Q: What does PET-OMat-S (machine-learned potential) give for CdHg5S6 in C2?
A: The Voigt–Reuss–Hill shear modulus is 9.16 GPa, the polycrystalline Young's modulus (Hill) is 22.55 GPa, the ν$_H$ is 0.231, the aggregate compressional wave velocity V$_P$ is 1.946 km/s, the polycrystalline transverse sound velocity is 1.151 km/s and the θ$_D$ from elastic constants is 127.8 K.

Task: estimate the PET-OMAD-S (machine-learned potential) result for LuInN2 in P3m1.
Answer: Voigt–Reuss–Hill shear modulus 41.31 GPa, polycrystalline Young's modulus (Hill) 110.5 GPa, C11 172.6 GPa, C12 74.31 GPa, C13 93.79 GPa and C33 155.4 GPa

Task: estimate the PET-OMAD-S (machine-learned potential) result for wurtzite InAs in P63mc.
Answer: Voigt–Reuss–Hill shear modulus 24.30 GPa, polycrystalline Young's modulus (Hill) 63.13 GPa, C11 86.46 GPa, C12 39.99 GPa, C13 29.87 GPa and C33 98.68 GPa
When InAs (F-43m) is measured, the Young's modulus is 74 GPa. When InAs (zincblende, F-43m) is measured, the shear modulus is 31.4 GPa (isotropic polycrystal average).

Task: estimate the SevenNet-l3i5 (machine-learned potential) result for Ce$_2$O$_6$Sn in P$\bar{3}$m1, trigonal.
Answer: Voigt–Reuss–Hill shear modulus 58.95 GPa, polycrystalline Young's modulus (Hill) 159.5 GPa, C11 255.2 GPa, C12 137.5 GPa, C13 154.1 GPa and C33 226.2 GPa